First-principles data

Mg2Cu3Si (P63/mmc), (20-23) surface by r2SCAN meta-GGA -> surface energy 1.4 J/m²
rhombohedral Fe5Ge2 (R-3m) by r2SCAN meta-GGA -> calculated band gap 0.0 eV